First-principles data

1. Sb3GaN4 (#156): LDA formation energy 0.3 eV/atom
2. Cu3Si4 (#139): PET-OMat-S (machine-learned potential) formation energy 0.3 eV/atom